First-principles data

Within r2SCAN+rVV10, the band of the rock of CH3 bonded to N (mixed with the rock of CH3 bonded to C; the lower in wavenumber of 2 such; 4 modes per cell) at the reacting site before the step O-H* + O-Hf(NEtMe)3* → (O)2Hf(NEtMe)2* + HNEtMe (earlier: Hf(NEtMe)4 binds at O-H and loses NEtMe as HNEtMe) on a-SiO2 surface at a coverage of 4.1 OH/nm² (computational cell 1.5 nm² in area) (remark: one small patch, and a learned potential made the glass) is found to have a share of the named motion in the band of 53 %.